Compound & Symmetry & Case & Theory & Remark & Result \\
\hline
In$_3$GaN$_4$ & No. 6 & - & DFT (PBEsol) & - & average volume per atom 14.4 Å^3/atom \\
B1 ZnO(001) surface & - & 13.0 Å film & DFT (PBE) & - & mean nearest-neighbour distance 2.158 Å; film thickness (nucleus to nucleus) 10.87 Å; shortest interatomic distance 2.137 Å \\
Hf$_4$Ti$_2$SiGeO$_{16}$ & No. 47 & - & DFT (PBE) & - & average volume per atom 11.3 Å^3/atom \\
HfSiO4 & Pmn21 & (100) surface, 4.5 Å film & DFT (PBEsol) & - & mean nearest-neighbour distance 1.735 Å; film thickness (nucleus to nucleus) 4.503 Å; shortest interatomic distance 1.555 Å \\
TaRhCo$_2$ & No. 123 & neutral missing cobalt atom, 32-atom cell, from the pure elements & DFT (PBEsol) & - & formation enthalpy 2.22 eV \\
MoCrSi2 & P21 & (001) surface, 14.1 Å film & RPBE & doubtful: it includes the strain energy of another functional's geometry & E$_{surf}$ 2.15 J/m2 \\
InGaNAs(11$\bar{2}$0) surface & No. 156 & 3.6 Å film & r2SCAN+D3(BJ) & - & IP 5.38 eV \\
In4GaP2As3 & Cm & neutral In vacancy (site 2 of 4), 30-atom cell & DFT (PBEsol) & - & mean outward displacement of first-shell atoms from the defect site -0.412 Å; greatest distance moved by any host atom 0.481 Å \\
Ni3Ru5Ge2Si2 & Pm & - & DFT (PBE) & doubtful: it includes the strain energy of another functional's geometry & formation energy -0.22 eV/atom \\
SrMgO4 & P21/c & - & PBE0@PBE & - & computed band-gap energy 5.64 eV \\
Na3HF2 & C2/m & (100) surface, 10.0 Å film & DFT (PBE) & - & computed min. direct gap 3.643 eV \\
GeSi15 & P3m1 & Mg substituting for Si (site 1 of 15), 1 in 45 & DFT (PBEsol) & doubtful: the moment doesn't fit the electron count, so bands are partly filled on this k-mesh & total spin magnetic moment of the cell 0.500 μB; maximum spin magnetic moment on a single atom 0.044 μB \\
ScIn$_2$GaO$_6$ & No. 146 & - & RPBE & - & computed widest gap in the density of states around E$_F$ 2.318 eV; computed HOMO-LUMO gap 2.318 eV \\
CdSnMoO6 & P312 & neutral Li interstitial, 27-atom cell, from the pure elements & PW91 & doubtful: it includes the strain energy of another functional's geometry & formation enthalpy -2.70 eV \\
GaIn$_3$O$_6$ & No. 146 & neutral missing indium atom (site 1 of 3), 40-atom cell & DFT (PBEsol) & - & total spin magnetic moment of the cell 3 μB; maximum spin magnetic moment on a single atom 0.363 μB \\
Hf5C2N3 & C2/m & neutral Hf vacancy (next to 6 C), 30-atom cell, from the pure elements & DFT (PBEsol) & - & formation enthalpy 8.14 eV \\
InAlAsSb(11$\bar{2}$0) surface & No. 160 & 6.5 Å film & PBE+D3 & - & IP 4.79 eV \\
fluorite-type PtAl$_2$(110) surface & No. 225 & 16.8 Å film & MEAM (force field) & - & E$_{surf}$ 0.84 J/m2 \\
ScGaN$_2$(010) surface & No. 26 & 5.9 Å film & DFT (PBEsol) & - & electron affinity χ 2.22 eV \\
Cs$_2$MgCdBr$_6$(10$\bar{1}$0) surface & No. 164 & 19.7 Å film & DFT (r2SCAN) & - & computed min. direct gap 3.994 eV \\
Hf$_2$ZrNbN$_4$ & No. 65 & neutral missing nitrogen atom (next to 4 Hf, 1 Nb and 1 Zr), 32-atom cell, from the pure elements & DFT (PBEsol) & - & formation enthalpy 3.11 eV \\
TiWC & P3m1 & - & PET-OMAD-S (machine-learned potential) & - & formation energy -0.54 eV/atom \\
Ni$_2$AsI(11$\bar{2}$0) surface & No. 187 & 3.7 Å film & DFT (PBE) & - & electron work function 4.61 eV \\
Zn2SeTe & P3m1 & - & DFT (PBEsol) & - & frequency of the lowest Γ-point optical mode (negative values denote imaginary frequencies) 41.64 cm⁻¹ \\